the gas-phase protolysis Al(C2H5)3 + CH3OH → Al(C2H5)2(CH3O) + C2H6 by r²SCAN-D4//ωB97X-D3(BJ) (remark: the same calculation in ωB97M-V missed its lab check on activation energies) → 298 K activation enthalpy for the singlet channel measured from the separated-reactant asymptote -41.1 kJ mol⁻¹
electron-induced heterolytic cleavage C₆F₁₄ → CF₃CF₂CFCF₂CF₂CF₃⁺ + F⁻ with isomerization of the cation in the gas phase, parent molecule: perfluorohexane by r²SCAN-D4//ωB97X-D3(BJ) (remark: not checked against measurements) → thermochemical threshold Eth(0 K) 10.67 eV